Computed values

Calculations on 4% biaxially tensile-strained free-standing ML 2H-MoS2 containing one O_S defect with r²SCAN+rVV10 yield a most stable charge with Fermi level in mid gap of 0.00 e. With HSE06 ΔSCF on r²SCAN+rVV10 geometries, we obtain for a Cl atom (bonded to Ga of the surface; accepting 2 H bonds from O) of reacted SiCl4 (split into Cl3Si (on O) and Cl (on Ga)) on amorphous InGaZnO4 with 6.9 OH groups/nm² (coverage 0.86 per nm²) (remark: not checked against measurements; one small patch, and a learned potential made the glass; the surface is metastable, as it has a lower form; other products may be lower) a core-level Cl 2p3/2 binding-energy shift (relative to Cl bonded to Si in gaseous SiCl4) of -3.68 eV. With PBEsol + Boltzmann transport with a constant relaxation time, we obtain for Heusler LiAg2In (r2SCAN structure) (remark: the same calculation in r2SCAN missed its lab check on Hall coefficients for a constant mean free path) an ordinary weak-field Hall coefficient at 295 K (negative if electron-like) of 0.677 ×10⁻¹⁰ m³/C. With r²SCAN+rVV10, we obtain for Al single atom + V_Se(top) in free-standing 1T-HfSe2 monolayer (where it lands from below) a Bader charge of Al of 0.89 e and a shortest Al-Se distance of 2.74 Å. With LDA + Landauer transport, we obtain for substitutional Ni on the Al site at the Σ5(310)[001] symmetric tilt grain boundary of CsCl-type RuAl (1.18 solute atoms per nm²) (remark: the same calculation in r2SCAN missed its lab check on pure metals' clean boundaries; what a magnetic solute adds depends strongly on the functional; the functionals differ on the solute's moment; may not be converged; its magnetic state is unsure) a specific resistance of one spin channel alone (spin up) of 4.50 fΩ m² and a specific resistance of one spin channel alone (spin down) of 4.50 fΩ m². Calculations on an isolated Cl⁰–Sr⁰ atom pair (lowest electronic state found, relative to the separate atoms) with scalar-relativistic PBE0 (remark: not checked against measurements) yield an interaction energy (0.2 Å apart) of 11746.9 eV, an interaction energy (0.25 Å apart) of 7188.2 eV, an interaction energy (0.3 Å apart) of 4692.7 eV, an interaction energy (0.35 Å apart) of 3247.6 eV, an interaction energy (0.4 Å apart) of 2347.2 eV and an interaction energy (0.45 Å apart) of 1700.6 eV. With HSE06-D3(BJ)//r²SCAN+rVV10, we obtain for the ligand transfer F* + AlH(CH3)2 → H* + AlF(CH3)2, which hands H to a top Zr atom (originally bonded to 6 F) on β-ZrF4(100) (1.54 nm² cell) (remark: not checked against measurements) an adsorption energy before reaction (negative if bound) of -1.79 eV, a reaction energy (from the separated reactants to the separated products) of 0.47 eV, a reaction energy (from the separated reactants to the adsorbed products, before desorption) of -1.49 eV and a desorption energy of the gaseous product of 1.96 eV. With rev-vdW-DF2 with HSE06 band edges, we obtain for the aluminum interstitial in sinoite (Si2ON2) (with the pure elements as reservoirs) (remark: a lower state may be missing; not checked against measurements) a formation energy with Fermi level in mid gap of 3.42 eV and a most stable charge with Fermi level in mid gap of 1 e. With r²SCAN+rVV10, we obtain for AlCl3 on alpha-Al2O3(1-102) bearing 4.1 singly coordinated OH and 4.1 bridging OH per nm² (coverage 0.82 per nm², intact) (remark: partly dissociated, with a bond stretched by over 18%; a bond of the surface opens) a deformation energy of the surface of 2.21 eV, a deformation energy of the adsorbate of 2.64 eV, an interaction energy of the deformed adsorbate and surface of -8.32 eV, a nonlocal dispersion term of the adsorption energy of -0.50 eV, a zero-point energy change on adsorption of 0.05 eV and a highest harmonic wavenumber of the adsorbate of 673 cm-1. With scalar-relativistic r²SCAN, we obtain for an isolated Zn⁰–Tl⁰ atom pair (lowest electronic state found, relative to the separate atoms) (remark: not checked against measurements) an interaction energy (0.8 Å apart) of 518.0 eV, an interaction energy (0.9 Å apart) of 321.7 eV and an interaction energy (1 Å apart) of 204.6 eV. Calculations on Si-N bond breaking by H2O (NH3-assisted, aqueous, Si3N4 cluster model Si(NHSiH3)2F-NHSiH3) (3 further explicit waters, etchant at 1 mol/L, associative path) with PBE0-D3(BJ)/SMD//B3LYP-D4 (remark: this method missed its lab check; a lower path may exist; ωB97M-V's Si-N barriers are far below those from measured etch rates) yield a Gibbs energy barrier at 25 °C (largest rise from the reactants or any minimum reached first) of 52.8 kJ/mol and a log10 of the Eyring rate per bond in s⁻¹ (25 °C, 1 mol/L of etchant) of 3.5. Calculations on an N atom (bonded to 2 H and N, and to Si of the surface) of intact adsorbed N2H4 on F–Si(100)(2×1) with one Si–F bond per dimer atom (coverage 0.85 per nm²) with PBEsol ΔSCF on r²SCAN+rVV10 geometries (remark: not checked against measurements) yield a core-level N 1s binding-energy shift (relative to N bonded to 2 H and N in gaseous N2H4) of 1.12 eV. Calculations on the CH3NCH2/Mo(110) adsorption system with RPBE//rev-vdW-DF2 (remark: the same calculation in rev-vdW-DF2 missed its lab check) yield an adsorption energy (negative if bound) of -1.60 eV and a formation energy (against CH4(g), NH3(g) and H2(g)) of 1.71 eV. With r2SCAN, we obtain for boundary diffusion of C in hcp Ru along the (10-12)[1-210] symmetric tilt boundary (remark: this method missed its lab check) an activation energy including any defect formation (along [1-210]) of 0.82 eV, an activation energy including any defect formation (along [10-1-1]) of 2.09 eV, an activation energy in the easiest direction minus the bulk's of -0.64 eV and an activation energy in the easiest direction minus the bulk's, plus the segregation energy of -1.46 eV. Calculations on the reaction CHNH2* → CNH2* + H* on Si/Ti-terminated C54-TiSi2(131) (axes a < b < c) with harmonic transition-state theory on optB88-vdW//rev-vdW-DF2 (remark: the same calculation in rev-vdW-DF2 missed its lab check on barriers) yield a log10 of the forward rate constant in s⁻¹ (200 °C) of 5.9, a log10 of the forward rate constant in s⁻¹ (300 °C) of 7.2, a log10 of the forward rate constant in s⁻¹ (400 °C) of 8.0 and a log10 of the backward rate constant in s⁻¹ (300 °C, per site at unit coverages) of 8.0. Calculations on the reaction CH2OH* → HCHO* + H* on N/Ti-terminated TiN(100) with RPBE//rev-vdW-DF2 (remark: not checked against measurements) yield a reaction energy (each species adsorbed separately) of 0.06 eV. Calculations on the reaction W(OH)Cl4* + H* → WCl4* + H2O* on Si-terminated tetragonal WSi2(112) with harmonic transition-state theory on r²SCAN+rVV10//rev-vdW-DF2 (remark: the same calculation in rev-vdW-DF2 missed its lab check on barriers; the surface itself rearranges; a lower path, on which other bonds change too, may exist; a much lower path may exist; only an estimate, as no saddle converged; a reactant or product has no intact minimum; further bonds break past the saddle) yield a log10 of the forward rate constant in s⁻¹ (200 °C, per site at unit coverages) of -19.1, a log10 of the forward rate constant in s⁻¹ (300 °C, per site at unit coverages) of -13.4 and a log10 of the forward rate constant in s⁻¹ (400 °C, per site at unit coverages) of -9.5. Calculations on the gas-phase reaction Al(CH3)Br2 → AlBr + CH3Br with ωB97M-V//PBE0-D3(BJ) (remark: not checked against measurements) yield a reaction enthalpy at 298 K of 272.9 kJ/mol. With r²SCAN with semicore states, we obtain for an O atom (bonded to 4 Zn at 1.93 to 2.18 Å) in In-Zn-O in the amorphous phase (In:Zn at. ratio 1:5) (defect-free, quenched sample 2) (remark: such values missed their lab check; a learned potential made the glass) a quadrupole coupling C_Q of ¹⁷O of 3.44 MHz. Calculations on gaseous CoI2⁻ (triplet, anion of: cobalt diiodide) with ωB97X-D3(BJ) yield a zero-point energy of 0.035 eV. With r²SCAN+rVV10//rev-vdW-DF2, we obtain for OH on Si-terminated NbSi2(10-12) (remark: the same calculation in rev-vdW-DF2 missed its lab check) a formation energy (against H2O(g) and H2(g)) of -1.38 eV. With optB88-vdW//rev-vdW-DF2, we obtain for the reaction Ni(iPr-dad)2(g) + 3 Al(N(CH3)2)3(g) → NiAl3(s) + 3 HN(CH3)2(g) + 6 CH3CCH(g) + 10 HCN(g) + 31/2 H2(g) (iPr-dad: 1,4-diisopropyl-1,4-diazabutadiene) (remark: this method missed its lab check, putting depositions too far uphill) an electronic reaction energy of 34.20 eV, a reaction free energy with each gas at 1 bar (200 °C) of 7.88 eV, a reaction free energy with each gas at 1 bar (300 °C) of 3.35 eV and a reaction free energy with each gas at 1 bar (400 °C) of -1.19 eV. With PBE0-D3(BJ)/SMD//B3LYP-D4, we obtain for the aqueous cleavage of the Hf-O bond of Hf(OH)3-OTi(OH)3 (a cluster model of doped or mixed HfO2) by HF (3 further explicit waters, etchant at 1 mol/L, a path on which the metal first binds the new group) (remark: this method missed its lab check; includes the metal's uptake of water; the metal may hold too few waters; forms with a further bridge, which can be much lower, were left out) a Gibbs energy of the reactant complex relative to the separated reactants (25 °C) of -47.0 kJ/mol, a Gibbs energy of the first transition state relative to the separated reactants (Hf-F forms, 25 °C) of -9.3 kJ/mol, a Gibbs energy of the first intermediate relative to the separated reactants (with the bond whole and a new group other than water on the metal, 25 °C) of -82.6 kJ/mol, a Gibbs energy of the second transition state relative to the separated reactants (H transfer, 25 °C) of -39.1 kJ/mol, a Gibbs energy of the second intermediate relative to the separated reactants (with the bond whole and a new group other than water on the metal, 25 °C) of -59.2 kJ/mol and a Gibbs energy of the third transition state relative to the separated reactants (Hf-O breaks, 25 °C) of -19.0 kJ/mol. Calculations on lanthanum on the hafnium site in monoclinic HfO2 (space group P2_1/c) (charge +1, spin 1, about C1 symmetry, nucleus: O with 3 Hf at 2.08 to 2.25 Å and 1 O at 2.29 Å, 2.29 Å from the atom with the most spin) with r²SCAN on HSE06 geometries (remark: a lower, rearranged state exists) yield a quadrupole coupling eQVzz/h of ¹⁷O of -6.31 MHz and a net spin on the atom (in its Voronoi cell) of 0.399 electrons. With PBE0-D3(BJ) on r²SCAN+rVV10 geometries, we obtain for the reaction Si-CH3 + HBr → Si-Br + CH4 of one molecule with one Si-CH3 bond in amorphous SiCN:H with a hydrogen content of 39 at.% (simulation cell Si36N22C28H54) (at one 1.87 Å bond picked for a low product, with the attacked Si bonded to 2 N and 2 C, and the leaving C to 3 H and 1 Si at angles of 110°, 111° and 113° to the bond) (remark: the glass is a bond-switching model) a calculated gap of the cell at Γ (before the molecule comes) of 5.67 eV, a calculated gap of the cell at Γ (with the molecule beside it, before it reacts) of 5.70 eV, a calculated gap of the cell at Γ (at the transition state) of 5.68 eV and a calculated gap of the cell at Γ (in the product) of 5.68 eV. Calculations on tricarbonyl(trimethylenemethane)ruthenium adsorbed on a full inhibitor layer of tris(dimethylamino)(methyl)silane (bound by SiMe(NMe2)3 + H* → SiC5H15N2* + C2H7N; 0.7 per nm²) on SiOCH, modeled as methylated amorphous SiO2 with 2.8 Si-CH3 and 1.4 OH per nm² (1.45 nm² cell) with transition-state theory on r²SCAN+rVV10 (remark: not checked against measurements; one patch of a glass that a learned potential made; the slab may have a lower form; with estimated vibrations) yield a log10 of the rate constant of molecular desorption in s⁻¹ (150 °C) of 12.3. With HISS, we obtain for B on Ga's site next to a vacancy of Ga in wurtzite GaN (space group P63mc) (net spin 1 μB at charge +2 and 0 μB at charge +1, in a metastable form at charge +1) (remark: the same atoms are lower as another defect; the spin is unsure; may be a broken-symmetry spin state; from an extrapolated curve; such barriers missed their lab check, and real ones can be far lower) a classical capture barrier from the configuration-coordinate curves (electron capture at charge +2) of 1.92 eV. With HSE06, we obtain for nitrogen vacancy near the interface of silicon (001) with Si2N2O (1.4 Å into the amorphous Si2N2O from interface 1, total charge +2, reaction: H in the N vacancy → the vacancy + H on a nearby anion) (remark: one path at one site in one model; not checked against measurements) a forward barrier of 1.51 eV. Calculations on gaseous TaF4(SMe)⁻ (doublet, anion of: tetrafluoro(methanethiolato)tantalum) with ωB97X-D3(BJ) yield a zero-point energy of 1.265 eV. Calculations on perovskite SrTiO3 with 1 Zr for Ti in 4 formula units ((110) film at 0% biaxial strain, space group P1, pseudocubic axes a ≤ b) with PBEsol (remark: not checked against measurements; for one orientation of the dopants; omits the quantum motion that keeps real SrTiO3 non-polar; includes local shifts around the defects) yield a mean polar displacement of Ti along a of 0.064 Å, a mean polar displacement of Ti along b of 0.065 Å and a mean polar displacement of Ti along c of 0.081 Å. With ωB97X-D3(BJ), we obtain for gaseous InH3(PH3) (name: trihydrido(phosphine)indium) a In-H distance (center to ligand) of 1.728 Å, a In-P distance of 2.730 Å, a H-In-H angle of 119 degrees and a H-In-P angle of 96 degrees. With rev-vdW-DF2, we obtain for Co(tmeda)(CH3)Cl adsorbed on Al/Co-terminated CoAl(110) (tmeda: tetramethylethylenediamine) (remark: this method missed its lab check; some starts fell apart, so it may be short-lived) a formation energy (against Co(s), CH4(g), NH3(g), HCl(g) and H2(g)) of 4.61 eV.